When AlH<sub>2</sub>Cl* dissociation to AlH<sub>2</sub>* + Cl* on the (110) face of Al-terminated D0₂₃ (ZrAl3-type) ZrAl<sub>3</sub> is calculated with rev-vdW-DF2, the Al-Cl distance in the transition state (breaking bond) is 2.98 Å, the magnitude of the transition state's imaginary frequency (rigid slab) is 83 cm-1, the net Bader charge on the adsorbate in the transition state is -1.29 e and the zero-point correction to the forward barrier is -0.03 eV.